First-principles data

The (10-10) face of Sc2Co3Si (space group P63/mmc) (8.6 Å film) was studied in HISS, where its computed band gap Eg equals 0.00 eV.
Within r2SCAN, O substituting for N in HfN (space group P63/mmc) (1 in 24) is found to have an average DOS within approximately ±0.4 eV of the Fermi level of 0.241 states/eV per atom.